{"formula": "Ag₈Sn", "sg": "I4/mmm", "xc": "MS-B86bl", "remark": "doubtful: it includes the strain energy of another functional's geometry", "E_form [eV per atom]": -0.02}
{"formula": "CaYPd4Al2", "sg": "P-6m2", "case": "(11-20) surface, 4.3 Å film", "xc": "GGA-PBEsol", "E_surf [J/m^2]": 1.34}
{"formula": "ordered Rb₀.₅K₂.₅As(112̄0) surface", "sg": "P3m1", "case": "5.8 Å thick film", "xc": "HSE", "ionization potential [eV]": 2.06}
{"formula": "Sc₂SbTe", "sg": "P4/mmm", "xc": "GGA-PBEsol", "volume per atom [Å³ per atom]": 24.4}
{"formula": "Mg2Rh6C", "sg": "Fm-3m", "case": "P substituting for C, 1 in 4", "xc": "r2SCAN-L", "mean density of states in a window of roughly ±0.4 eV centred on E_F [states/eV per atom]": 0.805}
{"formula": "Rb₅H₃Cl₂(100) surface", "sg": "C2/m", "case": "12.5 Å thick film", "xc": "HSE03", "electron affinity [eV]": 1.13}
{"formula": "Nb₃Pd", "sg": "Pm3̄n", "case": "neutral Hᵢ, 32 atoms/cell", "xc": "r²SCAN", "mean density of states in a window of roughly ±0.4 eV centred on E_F [states/eV per atom]": 1.022}
{"formula": "AgSn₂Sb(112̄0) surface", "sg": "R3̄m", "case": "6.3 Å thick film", "xc": "r²SCAN", "calculated band gap [eV]": 0.00}
{"formula": "Zr₄NiGa(100) surface", "sg": "I422", "case": "6.7 Å thick film", "xc": "DFT-LDA", "E_vac − E_F [eV]": 3.46}
{"formula": "Sn₄BiTe₅", "sg": "R3̄m", "case": "neutral Bi_Te (site 1 of 3), vs. pure elements, 30 atoms/cell", "xc": "GGA-PBEsol", "remark": "doubtful: it relaxed to a cell whose proportions differ from the given one's by over 8%", "E_form [eV]": 0.44}
{"formula": "Ga₃BP₄", "sg": "P4̄m2", "case": "Sn_Ga (site 2 of 2), 1 of 12 replaced", "xc": "mTASK", "remark": "doubtful: the moment doesn't fit the electron count, so bands are partly filled on this k-mesh", "net magnetic moment of the simulation cell (spin only) [μB]": 0.556, "largest local magnetic moment (spin contribution) [μB]": 0.073}
{"formula": "Ag₈In(001) surface", "sg": "I4/mmm", "case": "6.2 Å thick film", "xc": "HSEsol", "remark": "doubtful", "mean density of states in a window of roughly ±0.2 eV centred on E_F [states/eV per atom]": 0.247}
{"formula": "MgSn4Se5", "sg": "C2/m", "case": "Ge substituting for Sn (site 2 of 2), 1 in 12", "xc": "r²SCAN", "lattice parameter a [angstrom]": 7.228, "b-axis lattice constant [angstrom]": 4.176, "unit cell dimension c [angstrom]": 17.42, "ΔV/V (per-atom volumes) [%]": -0.200}
{"formula": "Hf₂NbCN₂", "sg": "I4mm", "case": "Zr_Hf (next to 4 C and 2 N), 1 of 10 replaced", "xc": "HSE", "remark": "doubtful: it includes the strain energy of another functional's geometry", "substitutional energy [eV]": -0.01}
{"formula": "Fe5Ge", "sg": "P-3m1", "xc": "HSE", "calculated band gap [eV]": 0.00}
{"formula": "Pb₄SnSe₃TeS", "sg": "Pm", "xc": "PET-OMAD-S (machine-learned potential)", "Hill-averaged shear modulus G_H [GPa]": 17.17, "E_VRH [GPa]": 44.61, "max. Γ phonon freq. (computed cell) [1/cm]": 183.5, "formation energy referenced to the R3m phases of Pb₄SnSe₃Te₂ and Pb₄SnSe₃S₂ [meV atom⁻¹]": 16.38, "Poisson's ratio (Voigt–Reuss–Hill average)": 0.299, "longitudinal sound speed in the polycrystalline material [km s⁻¹]": 2.773}
{"formula": "CaLa₂CSn", "sg": "P2/m", "case": "In_Sn, 1 of 6 replaced", "xc": "r2SCAN+SOC", "remark": "doubtful: it includes the strain energy of another functional's geometry", "substitutional energy [eV]": 1.05}
{"formula": "RhPtPd₆", "sg": "P4/mmm", "xc": "WC", "mean density of states in a window of roughly ±0.4 eV centred on E_F [states/eV per atom]": 1.687}
{"formula": "α-Ta2C", "sg": "P-3m1", "case": "Ce substituting for Ta, 1 in 18", "xc": "HISS", "mean density of states in a window of roughly ±0.4 eV centred on E_F [states/eV per atom]": 0.218}
{"formula": "CaCuPtGe₂(100) surface", "sg": "I4̄m2", "case": "4.2 Å thick film", "xc": "r2SCAN+SOC", "mean density of states in a window of roughly ±0.2 eV centred on E_F [states/eV per atom]": 0.408}
{"formula": "SrZn₂InGa", "sg": "I4mm", "xc": "GGA-PBEsol", "E_form [eV per atom]": -0.32}
{"formula": "Ni₅Cu", "sg": "P4/mmm", "xc": "HSE", "calculated band gap [eV]": 0.00}
{"formula": "Pd₄As(001) surface", "sg": "P4̄2₁c", "case": "5.7 Å thick film", "xc": "GGA-PBEsol", "mean density of states in a window of roughly ±0.2 eV centred on E_F [states/eV per atom]": 0.576}
{"formula": "TiTcCoSn(110) surface", "sg": "F4̄3m", "case": "8.7 Å thick film", "xc": "r²SCAN", "E_surf [J/m^2]": 2.11}